Within MEAM (force field), MnCo (P4/mmm) is found to have a polycrystalline shear modulus in the Voigt-Reuss-Hill approximation of 58.37 GPa, an E_VRH of 157.7 GPa, a ν_VRH of 0.351, a longitudinal wave velocity of the polycrystalline aggregate of 5.540 km/s, a polycrystalline transverse sound velocity of 2.657 km/s and a θD^el of 394.8 K.

Within SevenNet-0 (machine-learned potential), SrAgSeF (P4/nmm) is found to have a polycrystalline shear modulus in the Voigt-Reuss-Hill approximation of 20.09 GPa, an E_VRH of 53.39 GPa, a single-crystal elastic constant C11 of 88.84 GPa, a single-crystal elastic constant C12 of 36.32 GPa, a single-crystal elastic constant C13 of 39.50 GPa and a single-crystal elastic constant C33 of 63.41 GPa.

InGaAlN3 (P3m1) was studied in PBEsol, where its polycrystalline shear modulus in the Voigt-Reuss-Hill approximation equals 83.28 GPa, its E_VRH equals 214.5 GPa, its single-crystal elastic constant C11 equals 283.4 GPa and its single-crystal elastic constant C12 equals 112.0 GPa.

ordered Sc0.8In0.2N (R-3m) was studied in PET-OMat-S (machine-learned potential), where its polycrystalline shear modulus in the Voigt-Reuss-Hill approximation equals 124.4 GPa, its E_VRH equals 305.3 GPa, its single-crystal elastic constant C11 equals 376.7 GPa, its single-crystal elastic constant C12 equals 100.3 GPa, its single-crystal elastic constant C13 equals 88.23 GPa and its single-crystal elastic constant C33 equals 371.9 GPa.

Within PET-MAD-S 1.6 (machine-learned potential), NbMoC2 (P-3m1) is found to have a polycrystalline shear modulus in the Voigt-Reuss-Hill approximation of 180.2 GPa, an E_VRH of 444.3 GPa, a single-crystal elastic constant C11 of 461.2 GPa, a single-crystal elastic constant C12 of 152.9 GPa, a single-crystal elastic constant C13 of 165.4 GPa and a single-crystal elastic constant C33 of 635.7 GPa.

Within SevenNet-0 (machine-learned potential), YScTaNbO8 (P2) is found to have a polycrystalline shear modulus in the Voigt-Reuss-Hill approximation of 48.23 GPa, an E_VRH of 129.5 GPa, a highest Γ-point phonon frequency of the simulation cell of 779.2 cm^-1, a mixing enthalpy with respect to P2 YScTa2O8 and P2 YScNb2O8 of -0.691 meV/atom, a ν_VRH of 0.343 and a longitudinal wave velocity of the polycrystalline aggregate of 5.870 km/s.

LiCrPBr (P3m1) was studied in SevenNet-l3i5 (machine-learned potential), where its polycrystalline shear modulus in the Voigt-Reuss-Hill approximation equals 21.84 GPa, its E_VRH equals 55.78 GPa, its single-crystal elastic constant C11 equals 82.45 GPa, its single-crystal elastic constant C12 equals 28.34 GPa, its single-crystal elastic constant C13 equals 17.18 GPa and its single-crystal elastic constant C33 equals 85.20 GPa.

Within PET-OMat-S (machine-learned potential), Cu3Sn2Bi (P-3m1) is found to have a polycrystalline shear modulus in the Voigt-Reuss-Hill approximation of 25.08 GPa, an E_VRH of 66.87 GPa, a single-crystal elastic constant C11 of 99.34 GPa, a single-crystal elastic constant C12 of 60.13 GPa, a single-crystal elastic constant C13 of 48.90 GPa and a single-crystal elastic constant C33 of 89.75 GPa.

Within MEAM (force field), TiNiAl4 (Amm2) is found to have a polycrystalline shear modulus in the Voigt-Reuss-Hill approximation of 48.53 GPa, an E_VRH of 129.1 GPa, a ν_VRH of 0.330, a longitudinal wave velocity of the polycrystalline aggregate of 6.959 km/s, a polycrystalline transverse sound velocity of 3.503 km/s and a θD^el of 474.1 K.

In3Al3P3Sb2As (Pmm2) was studied in r²SCAN, where its polycrystalline shear modulus in the Voigt-Reuss-Hill approximation equals 34.51 GPa, its E_VRH equals 87.66 GPa, its highest Γ-point phonon frequency of the simulation cell equals 404.3 cm^-1, its mixing enthalpy with respect to Pmm2 InAlPAs and Pmm2 InAlPSb equals 11.89 meV/atom, its ν_VRH equals 0.270 and its empirically estimated Vickers hardness equals 5.212 GPa.

Within MACE-MPA-0 (machine-learned potential), NiCr2Te4 (C2/m) is found to have a polycrystalline shear modulus in the Voigt-Reuss-Hill approximation of 24.95 GPa and an E_VRH of 65.74 GPa.

Na2TaNbO6 (Fm-3m) was studied in MACE-MPA-0 (machine-learned potential), where its polycrystalline shear modulus in the Voigt-Reuss-Hill approximation equals 99.45 GPa, its E_VRH equals 252.5 GPa, its single-crystal elastic constant C11 equals 393.9 GPa, its single-crystal elastic constant C12 equals 76.89 GPa, its single-crystal elastic constant C44 equals 72.13 GPa and its highest Γ-point phonon frequency of the simulation cell equals 931.5 cm^-1.

Within MACE-MPA-0 (machine-learned potential), AlInGa2Sb4 (Cm) is found to have a polycrystalline shear modulus in the Voigt-Reuss-Hill approximation of 23.62 GPa, an E_VRH of 60.77 GPa, a highest Γ-point phonon frequency of the simulation cell of 292.2 cm^-1 and a mixing enthalpy with respect to Cm InGaSb2 and Cm AlGaSb2 of 1.439 meV/atom.

Within PET-MAD-S 1.6 (machine-learned potential), CsRbCaZnBr6 (F-43m) is found to have a polycrystalline shear modulus in the Voigt-Reuss-Hill approximation of 12.81 GPa, an E_VRH of 33.06 GPa and a highest Γ-point phonon frequency of the simulation cell of 203.2 cm^-1.

Ge4Te3S (Pm-3m) was studied in PBE, where its polycrystalline shear modulus in the Voigt-Reuss-Hill approximation equals 41.87 GPa, its E_VRH equals 98.63 GPa, its highest Γ-point phonon frequency of the simulation cell equals 95.74 cm^-1, its ν_VRH equals 0.178, its longitudinal wave velocity of the polycrystalline aggregate equals 4.324 km/s and its polycrystalline transverse sound velocity equals 2.707 km/s.

Fe2CoNi (P4/mmm) was studied in MACE-MPA-0 (machine-learned potential), where its polycrystalline shear modulus in the Voigt-Reuss-Hill approximation equals 59.95 GPa, its E_VRH equals 162.0 GPa, its single-crystal elastic constant C11 equals 208.2 GPa, its single-crystal elastic constant C12 equals 182.8 GPa, its single-crystal elastic constant C13 equals 162.3 GPa and its single-crystal elastic constant C33 equals 205.1 GPa.